Simulation summary

DFT (r2SCAN) run on bixbyite In₂O₃ (space group Ia3̄, #206), Va_In-Ga_In, at In sites with 6 O neighbors (average 2.18 Å) and 6 O neighbors (average 2.19 Å), spin moment 1 μB in the -2 charge state and 0 μB in the -3 charge state, with the -2 charge state in a metastable structure (remark: one charge is never the lowest (negative U); such energies were too low in their lab check) finished: vertical photoionization energy (electron release from charge -3) = 0.92 eV
DFT (r2SCAN) run on amorphous InGaZnO_x (In/Ga/Zn molar ratio 1/1/2), O atom (neighbours Ga at 1.87 Å (which has 4 O), Zn at 1.90 Å (3 O), In at 2.25 Å (6 O); 3.27 Å from the defect) at an O vacancy holding one H (charge 0; as H on metal; the missing O was bonded to 1 In, 1 Ga and 2 Zn; nearest metals In at 1.6 Å, Zn at 2.3 Å, Zn at 2.4 Å, Ga at 2.4 Å and Ga at 3.5 Å) (remark: a learned potential made the glass; this form is never the stable one in HSE06) finished: net s spin on the atom (in its PAW sphere) = 0.003 electrons, net p spin on the atom (in its PAW sphere) = 0.059 electrons
DFT (r2SCAN) run on 4H-SiC, Oᵢ-Al_Si, lowest-energy configuration for each charge state (remark: not checked against measurements) finished: lowest principal value of the elastic dipole (positive if it expands the crystal) (charge 0) = 12.4 eV, middle principal value of the elastic dipole (positive if it expands the crystal) (charge 0) = 12.7 eV, highest principal value of the elastic dipole (positive if it expands the crystal) (charge 0) = 30.5 eV
PBEsol on HSE06 geometries run on InGaZnO₄ (space group P2/m, #10), Mg_Zn-Li_Zn, Ga and Zn ordered in rows, charge +1, spin 1, about Cs symmetry, nucleus: O with 1 Ga at 1.92 Å, 1 Li at 1.99 Å and 1 Zn at 2.04 Å, with the most spin, mean of 2 alike finished: isotropic ¹⁷O hyperfine coupling a = -11.2 MHz, axial ¹⁷O hyperfine coupling b (A∥ = a + 2b) = -39.8 MHz, quadrupole coupling eQVzz/h of ¹⁷O = -7.01 MHz, net spin on the atom (in its Voronoi cell) = 0.540 electrons
r2SCAN+rVV10 run on hydroxylated α-Al2O3(0001), with 15.3 bridging OH per nm², band of the O-H stretch of weakly hydrogen-bonded OH bonded to two Al (the 3rd highest in wavenumber of 3 such; one mode per cell) at the reacting site after the step Ru(dmbd)(CO)3 → Ru(dmbd)(CO)2* + CO (dmbd = 2,3-dimethylbutadiene), 1.4 nm² cell (remark: the product may have lower forms) finished: mean length of the stretching bonds = 0.964 Å, Cartesian force constant between the bond's two atoms (along the bond) = 46.7 eV/Å², hydrogen-bond length from H to the metal atom Ru = 2.580 Å
transition-state theory on r2SCAN+rVV10 run on otherwise clean AlN(112̄0), reaction H2O(g) + H* → OH* + H2(g) (exchange with a surface group; the molecule's H atom bonds to the surface group's H atom, and the rest of the molecule stays on the surface) at a surface Al atom, A_cell = 1.07 nm² (remark: not checked against measurements; a lower path may exist; the saddle may be that of another motion) finished: log10 of the rate constant of crossing the barrier in s⁻¹ (from the adsorbed state, 1100 °C) = 10.8, log10 of the rate constant of crossing the barrier in s⁻¹ (from the adsorbed state, 1350 °C) = 11.6, log10 of the rate constant of crossing the barrier in s⁻¹ (from the adsorbed state, 1600 °C) = 12.2
r2SCAN ΔSCF run on amorphous GaZnO_x (Ga/Zn = 5/1), O atom (neighbours Ga at 1.85 Å (which has 4 O), Ga at 2.02 Å (4 O), Ga at 2.06 Å (5 O), Ga at 2.13 Å (6 O)), pristine structure from quench run 8 (remark: not checked against measurements; a learned potential made the glass) finished: core-level O 1s binding-energy shift (relative to its element's mean in the defect-free film) = 0.44 eV
r2SCAN+rVV10 run on one Zr atom on free-standing monolayer 1T-HfS2 with one S vacancy in the upper face, at the transition state for passing through finished: height above the sheet's mid-plane = 0.11 Å, Bader charge of Zr = 1.69 e, shortest Zr-S distance = 2.61 Å, shortest Zr-Hf distance = 2.81 Å, deformation energy of the sheet = 5.54 eV
r2SCAN ΔSCF on r2SCAN+rVV10 geometries run on silanol-terminated SiO₂ (α-cristobalite, (101) face) with 4.9 single ≡Si–OH sites per nm², O atom (in Cl3HMoO2; bonded to H, O and Mo; donating an H bond to O) of the adsorbed product of the step O-MoCl4* + H2O2 → O-MoCl3(OOH)* + HCl (earlier: MoCl5 binds at O-H and loses Cl as HCl), coverage 0.61 × 10¹⁴ cm⁻² (remark: its lab check passed, but had no case like this; the product may have lower forms) finished: initial-state part of the O 1s shift (relative to the substrate's own line) = 2.99 eV
DFT (r2SCAN) run on Cl diffusion along the Σ11 (113)[1-10] symmetric tilt grain boundary in bcc Mo (remark: this method missed its lab check) finished: activation energy including any defect formation (along [1-10]) = 0.94 eV, activation energy including any defect formation (along [33-2]) = 3.58 eV, activation energy in the easiest direction minus the bulk's = -2.13 eV, activation energy in the easiest direction minus the bulk's, plus the segregation energy = -4.72 eV
one-shot HSE06 on r2SCAN+rVV10 orbitals and geometries run on a free-standing (100) film of 6 cation layers cut from polar orthorhombic (Pca21) HfO2, polar axis c, 1×2 cell, bare, doped with 1 Nb for Hf and 1 N for O per 51 Å² cell, dopants in the second cation layer (remark: not checked against measurements; the doped film is only metastable) finished: solution energy (taking up monoclinic NbON and giving off monoclinic HfO2) = 0.333 eV per Nb
DFT (r2SCAN) run on amorphous InGaZnO_x (In/Ga/Zn molar ratio 5/1/3), O atom (bonded to 3 In; 3.62 Å from the defect) at an O vacancy (charge +2; the missing O was bonded to 2 In and 2 Zn; nearest metals In at 2.1 Å, Zn at 2.2 Å, In at 2.6 Å, Zn at 2.8 Å and In at 3.4 Å) (remark: not checked against measurements; a learned potential made the glass; without the cell's charged background, about 0.2 eV higher per unit of positive charge; with the core hole its sign may differ) finished: initial-state O 1s binding-energy shift (relative to its element's mean in the defect-free film) = 0.05 eV, initial-state O 1s binding-energy shift (relative to the same atom without the defect) = 0.28 eV
r2SCAN+rVV10 run on a free-standing (112) film of 7 cation layers cut from tetragonal (P42/nmc) HfO2, indexed on a 3.6 × 3.6 × 5.2 Å cell, bare (remark: not checked against measurements) finished: mean bond length of O bound to 2 cations (at the surface) = 2.01 Å, mean Bader charge of O bound to 2 cations (at the surface) = -1.26 e, mean bond length of O bound to 3 cations (at the surface) = 2.10 Å, mean Bader charge of O bound to 3 cations (at the surface) = -1.31 e
DFT (r2SCAN) run on ordered ZnSe₀.₂₅S₀.₇₅ (space group P4̄3m, #215), Co_Zn center, alloy with an ordered atomic arrangement finished: distance from the Co atom to its nearest neighbour, S (charge +1) = 2.27 Å, displacement of the Co atom from the lattice site (charge +1) = 0.02 Å, distance from the Co atom to its nearest neighbour, S (charge 0) = 2.31 Å, displacement of the Co atom from the lattice site (charge 0) = 0.01 Å, distance from the Co atom to its nearest neighbour, S (charge -1) = 2.27 Å, displacement of the Co atom from the lattice site (charge -1) = 0.17 Å
optB86b-vdW on r2SCAN geometries run on MoP (space group P6̄m2, #187), Sn diffusing by the vacancy mechanism, P sublattice, paired with V_P, rich limits at the elemental references or the onset of spontaneous vacancy formation, other compounds not considered (remark: the same calculation in r2SCAN missed its lab check; diffusion in real samples may be far faster) finished: activation energy of diffusion with equilibrium vacancies (Mo-rich) = 3.81 eV, activation energy of diffusion with equilibrium vacancies (P-rich) = 5.18 eV
PBEsol on HSE06 geometries run on wurtzite GaN (space group P6₃mc, #186), Zn_Ga-Mn_Ga, charge +1, spin 1, about Cs symmetry, nucleus: Ga with 4 N at 1.93 to 2.02 Å, 3.2 Å from the atom with the most spin, mean of 2 alike (remark: the isotropic part lacks core polarization) finished: isotropic ⁶⁹Ga hyperfine coupling a = 26.0 MHz, axial ⁶⁹Ga hyperfine coupling b (A∥ = a + 2b) = 2.48 MHz
ωB97M-V//ωB97X-D3(BJ) run on gas-phase proton-transfer reaction SiH₂INH₂ + NH₃ → SiH₂(NH₂)₂ + HI (remark: this method missed its lab check on activation energies; a lower saddle may exist) finished: transition-state enthalpy at 298 K (relative to the separated reactants, singlet path, step 2 of 2) = 6.1 kJ/mol
ωB97M-V with measured sublimation enthalpies and rev-vdW-DF2's formation energy of the solid run on reaction 5/3 Al(CH3CH(CH2)CH3)3(g) + Co(tmeda)Cl2(g) → CoAl(s) + 2/3 AlCl3(g) + tmeda(g) + 5 CH3C(CH2)CH3(g) + 5/2 H2(g), tmeda: tetramethylethylenediamine (remark: this method missed its lab check) finished: reaction enthalpy at 298 K = 1.50 eV
r2SCAN+rVV10 run on zinc blende AlN co-doped with 12.5% Be and 12.5% Ge on the cation sites, zero external stress, random alloy modelled by one Al₃₆Be₆Ge₆N₄₈ SQS finished: volume per cation site = 20.29 Å³
BEEF-vdW on rev-vdW-DF2 geometries run on (111) face of bare aluminum, ordered monolayer of the carboxylic acid C3H6O2 (R-COOH → RCOO* + ½ H2, R = ethyl), 3.63 × 10¹⁴ molecules/cm², 1 per cell (remark: not checked against measurements) finished: work function of the uncoated surface = 4.29 eV
LAK on r2SCAN geometries run on amorphous In-Ga oxide (In:Ga = 1:1), In atom (bonded to 5 O; 3.63 Å from the defect) at interstitial H (charge +1; as a hydroxyl; nearest metals Ga at 2.4 Å, In at 2.6 Å, In at 2.6 Å, In at 2.7 Å and In at 2.9 Å) (remark: such values missed their lab check, which had only other elements; a learned potential made the glass) finished: quadrupole coupling C_Q of ¹¹⁵In = -166 MHz
r2SCAN+rVV10//rev-vdW-DF2 run on the reaction CpH* → (Cp)* + H* on Rh(100) (remark: the same calculation in rev-vdW-DF2 missed its lab check) finished: activation barrier from the adsorbed reactant = 0.17 eV, energy of the transition state relative to the gas-phase reactant = -2.87 eV
harmonic transition-state theory on optB88-vdW//rev-vdW-DF2 run on the reaction HfCp2Cl2* + H* → HfCpCl2* + CpH* on Si-terminated HfSi(210) (axes b < c < a) (remark: the same calculation in rev-vdW-DF2 missed its lab check on barriers; the path may rise further; a lower path, on which other bonds change too, may exist; only an estimate, as no saddle converged) finished: log10 of the forward rate constant in s⁻¹ (200 °C, per site at unit coverages) = -1.3, log10 of the forward rate constant in s⁻¹ (300 °C, per site at unit coverages) = 1.2, log10 of the forward rate constant in s⁻¹ (400 °C, per site at unit coverages) = 2.9, log10 of the backward rate constant in s⁻¹ (300 °C, per site at unit coverages) = 1.4
r2SCAN+rVV10 run on antiparallel bilayer of MoGe2N4 with its upper layer shifted 7/12 of the cell's long diagonal from AbBcBbA AcCbCcA stacking, sites lettered from the bottom, anions in capitals, AbBcBbA BaAcAaB is at 1/3 (remark: not checked against measurements) finished: energy relative to AbBcBbA BaAcAaB stacking = 49.89 meV per unit cell, interlayer spacing between the facing atomic planes = 2.978 Å
r2SCAN on r2SCAN+rVV10 geometries run on amorphous LaAlO3, reaction Al-O + HF → Al-F + H-O of one molecule with one Al-O bond, at one 1.78 Å bond picked for a low transition state, with the attacked Al bonded to 4 O, and the leaving O to 3 Al and 1 La at angles of 91°, 92° and 175° to the bond (remark: the same calculation in r2SCAN+rVV10 missed its lab check on reaction energies; a learned potential made the glass; other bonds change too; the search is unsure in glasses with a metal; the molecule falls apart with no barrier; the attacked bond doesn't fully break) finished: reaction energy (from the free gas and the empty glass, negative if favourable) = -1.49 eV
hybrid DFT (HSE06) run on ordered In₀.₂₅Al₀.₇₅P (space group P4̄3m, #215), Re_In center, ordered alloy, chemical potentials referenced to the elemental phases (remark: a hybrid suits this metal reservoir poorly; not checked against measurements) finished: formation energy with Fermi level in mid gap = 2.62 eV, most stable charge with Fermi level in mid gap = 0.00 e, formation energy with Fermi level at valence band top (charge +2) = 1.48 eV, formation energy with Fermi level at valence band top (charge +1) = 1.75 eV, formation energy with Fermi level at valence band top (charge 0) = 2.62 eV, formation energy with Fermi level at valence band top (charge -1) = 4.78 eV
hybrid DFT (HSE06) run on V_O + N near the interface of o-Hf₀.₅Zr₀.₅O₂(100) on amorphous Al₂O₃, depth in a-Al₂O₃ = 0.7 Å, relative to interface 1 (remark: one site in one model; the passivant doesn't stay bonded at the defect; this method missed its lab check) finished: transition level above valence band of orthorhombic Hf0.5Zr0.5O2 (+5/+4) = 1.49 eV, transition level above valence band of orthorhombic Hf0.5Zr0.5O2 (+5/+3) = 1.54 eV
r2SCAN+rVV10 run on a free-standing (110) film of 6 cation layers cut from tetragonal (P42/nmc) ZrO2, indexed on a 3.6 × 3.6 × 5.2 Å cell, with 1 HCl taken up on each face per 26 Å² cell (remark: not checked against measurements; the bare film is only metastable; it may have no barrier to the lower form; only metastable) finished: energy change from the bare film (per HCl taken up, negative if favorable) = -1.911 eV
DFT (r2SCAN) run on amorphous In-Ga-Zn oxide (In:Ga:Zn = 3:1:2), Ga atom (bonded to 5 O; 3.51 Å from the defect) at interstitial H (charge -1; as H on metal; nearest metals Ga at 1.7 Å, In at 1.9 Å, In at 2.3 Å, Zn at 3.2 Å and Ga at 3.5 Å) (remark: such values missed their lab check; a learned potential made the glass; usually not the lowest form at this charge; the sign means little, as η is near 1) finished: quadrupole coupling C_Q of ⁷¹Ga = -7.9 MHz, field-gradient asymmetry η = 0.92
DFT (r2SCAN) run on substitutional Ti at a Si site of the coincidence interface joining Si-terminated NiSi₂(111) to O-terminated alpha-quartz SiO₂(0001), substitution at the most compressed Si site, coverage one solute per 0.88 nm², 7 and 4 surface cells matched, relative rotation 19.1°, SiO₂ strained 2.4% and 2.4% (remark: not checked against measurements; an idealized interface, with no sites tried inside the SiO2; the partner has distorted) finished: segregation energy from a substitutional site in bulk NiSi2 (negative if bound) = -0.42 eV
r2SCAN on HSE06 geometries run on ZrSiO4 (space group I41/amd), Al on Si's site next to interstitial H, charge +1, spin 1/2, about C1 symmetry, nucleus: Si with 4 O at 1.62 to 1.63 Å, 3.44 Å from the atom with the most spin finished: net spin on the atom (in its Voronoi cell) = -0.001 electrons
PW6B95-D3(BJ)//ωB97X-D3(BJ) run on gas-phase proton-transfer reaction RuCl₃F + HF → RuCl₂F₂ + HCl (remark: the same calculation in ωB97M-V missed its lab check on activation energies; the saddle lies below the separated products; a ground state's spin is unsure; spin-contaminated) finished: activation enthalpy at 298 K (from separated reactants, singlet path) = 51.5 kJ/mol